Calculations on Sc2InAlN4 (space group C2/m) (-2.4% uniaxial strain along [100], other dimensions held) with PBEsol yield an energy relative to the unstrained cell of 8.390 meV/atom and a uniaxial stress, positive in tension of -10.15 GPa.